First-principles data

crystal & symmetry & functional & result \\
\hline
InY2P & R-3m & r2SCAN+rVV10 & volume 26.0 Å³ per atom \\
Al5PtY & P4/mmm & r2SCAN & absorption of a small sphere in water (400 to 700 nm) 15 μm²/μm³; absorption of a small sphere in water (700 to 1350 nm) 5.6 μm²/μm³ \\